Simulation summary

Within PBEsol ΔSCF on HSE06 geometries, a Si atom (bonded to 1 O at 1.78 Å and 2 Si at 2.36 to 2.37 Å; 0.0 Å from the defect's centre; 0.3 Å into the Si from the interface) at a Si dangling bond (backed by two Si and one O) (charge -1; 0.3 Å into the Si from the interface) in a stack of HfSiO$_4$/Si(001) interface (remark: atoms' shifts narrowly missed their lab check; one small model of the interface; the frozen core made Si's shifts 12% too large in test molecules) is found to have a binding-energy shift of the Si 2p photoemission line from its mean position in the defect-free Si interior of -0.38 eV, a ΔE$_{init}$(Si 2p) relative to the mean binding energy inside the defect-free Si of -0.52 eV and a core-hole relaxation contribution to the Si 2p photoelectron binding-energy shift, with zero at the mean line inside the defect-free silicon of 0.14 eV.